Simulation summary

## Ca2Pd3Pt3Al4 [Cmmm]
HSEsol results
calculated band gap: 0.0 eV

## RuNiGeSi [P21]
DFT-r2SCAN results
density of states within about 0.2 eV of the Fermi level: 0.198 states/eV per atom

## (11-20) La4Zn3Ga surface [R-3m, #166], thickness t = 7.8 Å
HISS results
calculated band gap: 0.0 eV

## Sr2HfTe4 [Pbam, #55]
DFT-PBEsol results
calculated smallest direct gap: 0.215 eV

## Ti3Ta3Si4 [C2, #5]
DFT-r2SCAN results
lattice constant a: 9.414 Å
lattice constant b: 9.458 Å
lattice constant c: 3.438 Å

## (010) V2Se3 surface [Cm, #8], thickness t = 20.6 Å
DFT-PBEsol results
surface energy: 0.4 J/m2

## Sc6SiAs2Se3 [C2/m, #12], V_As[0], 36-atom host supercell, chemical potentials taken from the elemental phases
DFT-PBEsol results
formation energy: 3.4 eV

## (10-10) Mg3Y3Ir2Au surface [P-62m, #189], thickness t = 6.4 Å
DFT-r2SCAN results
density of states within about 0.2 eV of the Fermi level: 0.555 states/eV per atom

## (110) KAgC2 surface [P4/mmm, #123], thickness t = 6.0 Å
r2SCAN+rVV10 results
ionization potential: 5.3 eV

## ordered Hf0.5Zr0.5CuSn2 [P4mm, #99], Cu_i[0], 32 atoms per supercell
vdW-DF3-opt2 results
density of states within about 0.4 eV of the Fermi level: 0.392 states/eV per atom

## AgFeZr2F11 [C2/m, #12], Y_Zr, 1 out of 4
DFT-PBEsol results
net spin moment of the cell: 9 μB
largest spin moment on one atom: 3.831 μB

## ordered Mg0.875Zn0.125O [P4/mmm, #123], V_O[0] (site 3 of 4), 32-atom host supercell, chemical potentials taken from the elemental phases
SCAN results
remark: doubtful: it includes the strain energy of another functional's geometry
formation energy: 6.2 eV